Simulation summary

the aqueous oxidation of the Si-Si bond of SiF-Si at a corner of a ten-atom cage cut from silicon and capped with H, as on a (111) face (a cluster model of silicon) by H2O2 with HF, 3 further explicit waters, etchant at 1 mol/L, its parts already together, multistep oxidation; ωB97M-V/C-PCM//B3LYP-D4 (remark: this method missed its lab check); ΔG of the reactant complex vs. separated reactants (25 °C): 31.0 kJ mol⁻¹; free energy of TS1 (Si–O formation with H transfer) relative to the isolated reactants at 25 °C: 89.1 kJ mol⁻¹; relative Gibbs energy of TS2 at 25 °C (forming Si-O, breaking Si-Si and O-O, transferring H, separated reactants = 0): 99.3 kJ mol⁻¹; ΔG(separated reactants → product complex) at 25 °C: -477.9 kJ mol⁻¹
GaAs, F_As center, charge state 0, C_2v symmetry; RPBE at r2SCAN's lattice; average distance between the defect F and its 2 neighbouring Ga atoms in a supercell of 64 lattice sites sampled at a single k-point: 2.080 Å
interstitial Ga near the interface of amorphous SiO2 on amorphous InGaZnO4 (model 2), 0.5 Å into the amorphous InGaZnO4 from interface 2, bonded to 5 O at charge +3, bonded to 1 In + 3 O at charge +1; TASK (remark: one site in one model; includes a wider rearrangement of the stack; the defect moves or rebonds away from this site; not converged with the cell's size; its depth differs with its charge; the same calculation in HSE06 missed its lab check); effective correlation energy U_eff at charge state +2: -1.58 eV
interstitial-type H defect near the boundary of non-crystalline HfO2 on non-crystalline SiO2, host a-HfO2, depth from interface 1: 4.0 Å, bonded neighbors: 1 O at q = +2, 3 Hf at q = -1; hybrid DFT (HSE06) (remark: one site in one model; the H stays a proton, with its electrons on the stack's own atoms; this method missed its lab check); isotropic 177Hf hyperfine splitting constant of the atom bearing the most spin density, in the 0 charge state: 77.2 MHz